Computed values

Mg4SnGeSi2N8 (P1) by LAK (remark: doubtful: it includes the strain energy of another functional's geometry) -> alloy formation enthalpy from the Pc parent compounds Mg2GeSiN4 and Mg2SnSiN4 9.695 meV per atom